First-principles data

[a mean-field microkinetic model on RPBE//rev-vdW-DF2 (worse than guessing on published processes)] thermal ALD cycle [RhCl(CO)₂]2/purge/HCHO/purge for Rh growth on Rh(111), doses: 10 Pa for 2 s then 100 Pa for 10 s, with 5 s purges (remark: this model missed its lab check; the model has no sink for the precursor's carbon, so any that stays limits growth; no growth of Rh; that may be false, as this functional puts deposition too far uphill): net growth per cycle (GPC) of Rh at 100 °C = 0.10 atoms/nm²